First-principles data

At the rev-vdW-DF2//r2SCAN+rVV10 level, PH$_3$ on (2×1) Si$_{0.5}$Ge$_{0.5}$(100) with the dimer dangling bonds saturated by hydrogen, one H per dimer atom (associative (non-dissociative) adsorption at 0.82 nm⁻²) (remark: not checked against measurements; one random arrangement of the alloy) shows an E$_{ad}$ (negative values indicate attraction to the surface) of -0.22 eV.

According to HSE06 on r2SCAN geometries, an In atom (neighbours O at 2.08, 2.09, 2.14, 2.25, 2.30 and 2.47 Å; nearest metal Zn at 3.19 Å; 5.2 Å from the defect) at an O vacancy (charge +1; the missing O was bonded to 2 In, 1 Ga and 1 Zn; nearest metals Ga at 1.7 Å, In at 2.4 Å, Zn at 2.6 Å, In at 2.8 Å and Zn at 3.2 Å) in InGaZnO$_4$ with an amorphous structure (remark: not checked against measurements; a learned potential made the glass; this method's Ga and In couplings were 30 to 70% too small in two measured radicals; the isotropic part lacks core polarization; this form is never the stable one in HSE06) has an A$_{iso}$(¹¹⁵In) of 52.7 MHz, a ¹¹⁵In A-tensor principal value (smallest by absolute value) of 51.4 MHz, a second-strongest principal hyperfine coupling to the indium-115 nucleus of 51.4 MHz and a principal value of A(¹¹⁵In) with the largest magnitude of 55.4 MHz.

At the PW6B95-D3(BJ)//ωB97X-D3(BJ) level, the protolytic elimination of HF from GaF$_3$ + HCOOH to form Ga(HCOO)F$_2$ in the gas phase shows a ΔH$_{rxn}$ at 298 K of -48.7 kJ/mol.

At the r2SCAN + Boltzmann transport with a constant mean free path level, In$_2$Au$_2$Sr (space group Pnma, No. 62) (r2SCAN-optimized geometry with lattice parameters b < a < c) (remark: this method missed its lab check; the bands' parts of the mean Hall coefficient nearly cancel, so unequal scattering could change even its sign) shows a 1/(e·abs(mean R$_H$)) at 295 K of 7.08 ×10²² cm⁻³ and a μ$_H$(295 K) per nm of mean free path of 0.431 cm² V⁻¹ s⁻¹.

At the r2SCAN+rVV10//rev-vdW-DF2 level, the reaction cyclo[C(O)CH2CH2CHCHCH2CH2CH]* + O* → cyclo[C(O)CH2CHCHCHCH2CH2CH]* + OH* on Cu(111) (remark: the same calculation in rev-vdW-DF2 missed its lab check) shows an activation energy relative to the separately adsorbed reactants of 0.51 eV.

At the r2SCAN+rVV10 level, one tungsten atom on an unsupported 1H-MoS$_2$ monolayer with a pair of sulfur vacancies stacked directly above one another in the two faces (adatom binding site, substrate supercell of 79 atoms) shows an E$_{HOMO}$ vs. vacuum level on the side with the atom of -5.29 eV and an E$_{LUMO}$ vs. vacuum level on the side with the atom of -4.56 eV.

According to rev-vdW-DF2 on r2SCAN+rVV10 geometries, one Re atom on free-standing pristine monolayer GaS (remark: the same calculation in r2SCAN+rVV10 missed its lab check; a second code binds it more weakly) has a binding energy at the most stable site, relative to the free atom (positive = bound) of 4.26 eV.

At the PBEsol level, a single Co adatom on Pd(111) shows a distance to the closest Pd atom at the energetically most favorable site of 2.34 Å, an adatom z coordinate at its ground-state site, with the clean surface's topmost atom at z = 0 of 1.65 Å, a net atomic charge from Bader analysis at the most stable site of 0.43 e, an adatom spin moment magnitude (Hirshfeld) at the preferred adsorption site of 2.39 μ_B and a hcp-hollow energy minus fcc-hollow energy of -0.032 eV.

At the r2SCAN ΔSCF on r2SCAN+rVV10 geometries level, a Mo atom (bonded to 6 C, and to Mo of the surface) of intact adsorbed Mo(CO)6 on clean Mo(110) (surface coverage 0.89 nm⁻²) (remark: its lab check passed, but had no case like this; partly dissociated, with a bond stretched by over 18%; less sure for a transition metal in a compound) shows a Mo 3d5/2 BE (vs. E$_F$, one-point calibration to experiment) of 228.05 eV, a XPS chemical shift of Mo 3d5/2 from the substrate component of 0.16 eV, an initial-state part of BE(Mo 3d5/2) − BE(substrate Mo 3d5/2) of -0.19 eV and a screening component of the substrate-referenced molybdenum 3d5/2 binding-energy shift of 0.35 eV.

According to r2SCAN+rVV10//rev-vdW-DF2, the reaction Rh(hfac)(CO)2* → Rh(CF3C(O)CC(CF3)O)(CO)2* + H* on Rh(211) (hfac: hexafluoroacetylacetonate) (remark: this method puts whole depositions too far uphill; the slab's lower magnetic state isn't used) has a reaction energy with each species adsorbed separately of -0.10 eV.

According to r²SCAN, an O atom (bonded to 4 Zn; 3.01 Å from the defect) at an O vacancy (charge 0; the missing O was bonded to 2 Ga and 1 Zn; nearest metals Ga at 1.4 Å, Ga at 1.6 Å, Zn at 1.7 Å, Zn at 3.3 Å and Zn at 3.4 Å) in amorphous Ga-Zn oxide (Ga:Zn = 1:5) (remark: such values missed their lab check; a learned potential made the glass) has a ¹⁷O quadrupolar coupling constant C_Q of -2.11 MHz and an electric field gradient asymmetry parameter of 0.26.

According to transition-state theory on optB88-vdW//r2SCAN+rVV10, methylsilane adsorbed on H/Si(100)-(2×1) at one H per dimer atom (A = 1.18 nm², P = 10 Pa) (remark: not checked against measurements) has a log10 of the equilibrium fractional coverage by the intact molecule at 250 °C, ignoring reactions of -8.4.

According to RPBE//rev-vdW-DF2, CH$_3$C(CH$_2$)CH$_3$* → CH$_3$C(CH)CH$_3$* + H* on the Mo/N-terminated β-Mo$_2$N(001) surface has an E$_a$ from the adsorbed reactant of 0.66 eV and a transition-state energy relative to the gas-phase reactant of 0.54 eV.

At the B2GP-PLYP-D3(BJ)//ωB97X-D3(BJ) level, the gas-phase dissociative electron attachment e⁻ + Si(OH)2(OEt)2 → Si(OH)2(OEt) + OEt⁻ (remark: not checked against measurements) shows a minimum energy thermochemically required for the reaction at 0 K of 3.68 eV.

At the PBEsol level, the band of the antisymmetric Si-N stretch of N bonded to Hf and two Si (mixed with the Hf-N stretch of N bonded to Hf and two Si; one mode per cell) at the reacting site after the step Hf(NEtMe)4 → Hf(NEtMe)3* + NEtMe* on clean β-Si$_3$N$_4$(0001) slab (cell area 1.5 nm²) (remark: the product may have lower forms) shows a mean length of the bonds involved in the stretch of 1.757 Å.

According to ωB97M-V//ωB97X-D3(BJ), gaseous RhCl3 (name: rhodium trichloride) (remark: not checked against measurements; a ground state's spin is unsure) has a first vertical ionization energy of 10.26 eV, an ionization energy (adiabatic) of 10.31 eV, a vertical first electron affinity of 3.11 eV and an adiabatic electron affinity (AEA) of 4.24 eV.

According to HSE06, the H-H pair (H$_\text{i}$–H$_\text{i}$) in baddeleyite-type HfO$_2$ (charge -1, spin 1/2, about Ci symmetry, nucleus: O with 4 Hf at 2.13 to 2.24 Å, 4.08 Å from the atom with the most spin, mean of 2 alike) (remark: this charge is never the stable one) has a smallest-magnitude principal value of the ¹⁷O hyperfine tensor of -2.34 MHz, a principal component of A(¹⁷O) with the second-largest magnitude of -2.57 MHz, a largest-magnitude principal value of the ¹⁷O hyperfine tensor of -4.67 MHz and a core-polarization contribution to the ¹⁷O isotropic hyperfine coupling constant of 0.28 MHz.

According to HSE06 + Boltzmann transport with a constant mean free path, CuLuAs$_2$ (space group P4/nmm, No. 129) (at the r2SCAN equilibrium geometry) (remark: the same calculation in r2SCAN missed its lab check; the mean Hall coefficient's sign depends on the scattering that is assumed; so anisotropic that a polycrystal's value can lie far from the mean; numerically unsure, as it hardly conducts in one direction) has an initial slope dρ_H/dB of the ordinary Hall resistivity for B ∥ a at 295 K (negative if electron-like) of -1.92 ×10⁻¹⁰ m³/C, an ordinary Hall resistivity per unit field ρ$_H$/B at 295 K for weak B along c (negative for electron-like conduction) of 2.29 ×10⁻¹⁰ m³/C and a directionally averaged low-field Hall coefficient R$_0$ at T = 295 K of -0.514 ×10⁻¹⁰ m³/C.

According to ωB97M-V//ωB97X-D3(BJ), gas-phase Ru(CO)$_3$⁺ production via e⁻ + Ru(CO)$_3$(N$_2$) → Ru(CO)$_3$⁺ + N$_2$ + 2e⁻ (remark: not checked against measurements; unsure, as CCSD(T) disagrees) has a minimum energy thermochemically required for the reaction at 0 K of 7.96 eV.

According to ωB97M-V//ωB97X-D3(BJ), the gas-phase dissociation Ga(OEt)3⁻ → Ga(OEt)2⁻ + OEt (remark: not checked against measurements; a structure keeps a stray imaginary mode) has a dissociation energy (T = 0 K) of 2.13 eV.

According to transition-state theory on rev-vdW-DF2//r2SCAN+rVV10, trimethylaluminium adsorbed on a full inhibitor layer of (dimethylamino)trimethylsilane (bound by SiMe3(NMe2) → SiC5H14N* + ½ H2; 2.0 per nm²), less one molecule per cell, on clean W(110) (A = 1.48 nm², P = 10 Pa) (remark: not checked against measurements; with estimated vibrations) has a log10 of the equilibrium fractional coverage by the intact molecule at 250 °C, ignoring reactions of 0.0.

At the PBEsol level, a Mg-for-Ga substitution (MgGa) in β-Ga$_2$O$_3$ (space group C2/m, No. 12) (octahedrally coordinated Ga site, q = -1) shows a smallest eigenvalue of the on-site force-constant matrix of Mg of 9.1 eV/Å², an intermediate principal value of the onsite force-constant tensor Φ$_{ii}$ of the magnesium atom of 12.9 eV/Å² and a maximum principal value of the onsite force-constant tensor Φ$_{ii}$ of the magnesium atom of 13.2 eV/Å².

According to r²SCAN, a Zn atom (bonded to 4 O; 3.66 Å from the defect) at an O vacancy holding one H (charge -1; as H on metal; the missing O was bonded to 1 In and 2 Ga; nearest metals Ga at 1.9 Å, In at 2.0 Å, Ga at 2.7 Å, Zn at 3.1 Å and Zn at 3.3 Å) in amorphous In-Ga-Zn oxide (In:Ga:Zn = 2:1:1) (remark: such values missed their lab check; a learned potential made the glass; it may ionize in a larger cell; metals trap two of the electrons, and in HSE06 such forms are almost never as stable as charge +1) has a C_Q (e²qQ/h) of ⁶⁷Zn of -23.1 MHz and an electric field gradient asymmetry parameter of 0.73.

At the r2SCAN+rVV10 level, the reaction Si-CH3 + HBr → Si-Br + CH4 of one molecule with one Si-CH3 bond in Si$_{27}$C$_{18}$O$_{45}$H$_{54}$ model of organosilicate glass (SiCOH) with a methyl-to-silicon ratio of 2:3 (attack at the Si of one SiO3C1 unit, 1.83 Å bond picked for low saddle-point energy, leaving C attached to 3 H and 1 Si at 110°, 110° and 113° to this bond) (remark: this method missed its lab check on reaction energies; the glass is a bond-switching model) shows an energy change on reaction (starting from the free gas and the empty glass, by-product lost to the gas phase, negative if energetically favoured) of -0.97 eV.